According to GGA-PBEsol, Co₂Ru₃Mo (P6̄m2) has an elastic stiffness constant C13 of 174.8 GPa, an elastic stiffness constant C33 of 543.0 GPa, an elastic stiffness constant C44 of 130.7 GPa, a largest atomic spin magnetic moment of 1.076 μ_B, a ν_H of 0.289 and a longitudinal sound velocity v_l (polycrystalline) of 6.535 km/s.
According to GGA-PBEsol, Cs2Mg2PSb (P4mm) has an elastic stiffness constant C13 of 11.81 GPa, an elastic stiffness constant C33 of 25.48 GPa, an elastic stiffness constant C44 of 11.47 GPa, a ν_H of 0.201, a longitudinal sound velocity v_l (polycrystalline) of 3.183 km/s and a v_t (polycrystal) of 1.947 km/s.